Computed values

Crystal	Space group	System	Method	on-site force constant along the stiffest axis (all other atoms fixed) [eV/Å²]	on-site force constant along the intermediate principal axis (all other atoms fixed) [eV/Å²]	Smallest eigenvalue of the on-site force-constant matrix with all other atoms held fixed [eV/Å²]
α-quartz silicon(IV) oxide	P3$_{2}$21, No. 154	complex formed by a S-for-O substitution and a Ga-for-Si substitution, charge +1, C1 symmetry, atom: the defect's S, with 1 O, 1 Si and 1 Ga as neighbours	DFT-r2SCAN	27.4	14.6	10.8
hexagonal lanthanum sesquioxide	P$\bar{3}$m1, No. 164	complex formed by an O interstitial and an O interstitial, charge -2, at a 6-fold site of O, C1 symmetry, atom: the defect's O nearest to O, with 1 O and 4 La as neighbours	DFT-r2SCAN	26.7	7.00	5.04